Calculated properties

compound	symmetry	theory	VB effective density of states at 300 K [cm⁻³]	energy separation to the next valence band of the same spin [eV]	magnitude of the VBM offset between spin channels [eV]
tetragonal ZrMn₂S₄	P4₁22	DFT (r2SCAN)	1.6e+19	0.00	0.41
cubic Gd₂C₃O₉	I2₁3	DFT (r2SCAN)	1.3e+21	0.00	0.01
monoclinic TiScRbBr₆	C2/c	r2SCAN+U+rVV10	7e+20	0.00	2.37
rhombohedral Mn₃CoO₈	R3̄m	r2SCAN+U	1.3e+21	0.00	0.11
monoclinic Na₃CmI₆	C2	r2SCAN+rVV10	3.6e+19	0.00	0.22
rhombohedral AgBa₄F₁₀	R3̄m	DFT (r2SCAN)	2.6e+20	0.18	0.33
monoclinic IrLi₃F₇	Cm	DFT (r2SCAN)	7.8e+20	0.04	0.31
triclinic C₁₃H₁₃Cl₂CuN₃OS	P1̄	r2SCAN+rVV10	7.7e+20	0.07	0.01
tetragonal FeGe₂O₄	P4₁22	r2SCAN+U	6.1e+19	0.00	0.11
monoclinic PuCeSr₂O₆	P2₁/c	DFT (r2SCAN)	4.8e+20	0.00	1.75
triclinic VCsPS₅	P1̄	r2SCAN+rVV10	1.4e+20	0.61	0.88
orthorhombic K₂EuWO₈P	Ibca	DFT (r2SCAN)	5.8e+20	0.00	0.36
monoclinic PuUBa₂S₆	P2₁/c	r2SCAN+rVV10	9.7e+19	0.00	1.40
monoclinic PuLaRb₂Te₄	P2/m	r2SCAN+rVV10	8.7e+18	0.29	0.66
tetragonal VRb₂I₂Cl₄	I4/mmm	r2SCAN+U+rVV10	6.6e+19	0.00	0.01
cubic Pu₃BaRb₄O₁₂	Im3̄m	DFT (r2SCAN)	3.7e+19	0.25	1.13